Computed values

LaRb$_3$Sb$_2$O$_6$ in #164; DFT-r2SCAN; density 4.74 g/cm^3; E$_{hull}$ (compound itself excluded from the hull) -57 meV atom⁻¹; atomisation energy per atom 4.50 eV atom⁻¹
Cu$_4$RbS$_3$ in #123; DFT-r2SCAN; density 5.04 g/cm^3; E$_{hull}$ (compound itself excluded from the hull) 10 meV atom⁻¹; atomisation energy per atom 3.67 eV atom⁻¹; total DOS at the Fermi energy 0.46 per eV per atom; vs observed: density 4.975 g/cm³ (tetragonal, X-ray density)
Al$_3$Ni$_2$Y in #191; DFT-r2SCAN; density 5.07 g/cm^3; E$_{hull}$ (compound itself excluded from the hull) -7 meV atom⁻¹; atomisation energy per atom 4.72 eV atom⁻¹; total DOS at the Fermi energy 0.36 per eV per atom
Ni$_2$LaAsO$_6$ in #1; r2SCAN+U+rVV10; density 5.84 g/cm^3; E$_{hull}$ (compound itself excluded from the hull) 194 meV atom⁻¹